First-principles data

r2SCAN+rVV10 run on BMe3 adsorbed on bare Cu(111), coverage 1.14 per nm², intact finished: shortest nonbonded distance from H of the adsorbed species to Cu of the substrate surface = 2.68 angstrom